Simulation summary

(110)-oriented AlRh2Sc3 surface (P4/mmm), 6.8 Å thick film by HISS => calculated band gap 0.00 eV
Al4Ga3N7 (Cm), Fe on the Ga site (site 3 of 3), 1-in-6 replacement by TASK => net spin moment of the cell 5 μB, largest spin moment on one atom 4.013 μB
(100)-oriented BiIn2Ti5 surface (I4/mmm), 8.4 Å thick film by vdW-DF3-opt2 => density of states within about 0.2 eV of the Fermi level 1.169 states/eV per atom
La2W3O12 (C2/c), Pb substituting for W (4-fold site), 1 in 6 by TM => net spin moment of the cell 2 μB, largest spin moment on one atom 0.434 μB
CuRu3Ta2Ti2 (R3m), Ni on the Cu site, 1-in-4 replacement by DFT-r2SCAN => lattice constant a 4.382 Å, lattice constant c 21.62 Å, mean distance from the doped site to its 8 nearest neighbours 2.672 Å, change in volume per atom -0.198 %
TaZr7C4N4 (Pm), neutral vacancy on the C sublattice (site 3 of 4), 32-atom cell, μ_i = μ_i(pure element) by MACE-MPA-0 (machine-learned potential) => formation energy 1.00 eV
(010)-oriented ZnNiRh4 surface (C2/m), 15.7 Å thick film by DFT-r2SCAN => work function 4.26 eV
(100)-oriented CuAuSrGe2 surface (I-4m2), 6.5 Å thick film by DFT (LDA) => calculated band gap 0.00 eV
Co2Ni3Al5 (P4/mmm), neutral Al vacancy (site 3 of 3), 40-atom cell by DFT-PBEsol => mean outward shift of the defect site's first shell of neighbours -0.054 Å, largest shift of a host atom 0.094 Å
Ta2BaSe3S3 (Cm) by DFT-HSE06 => calculated band gap 1.68 eV
Hf2TiSSe5 (Cm), P substituting for Se (site 5 of 5), 1 in 15 by SevenNet-0 (machine-learned potential) (remark: doubtful: it includes the strain energy of another functional's geometry) => substitution energy 1.28 eV
(110)-oriented Na2KP surface (Fm-3m), 7.6 Å thick film by HSE12s (remark: doubtful: it includes the strain energy of another functional's geometry) => surface energy 0.46 J/m2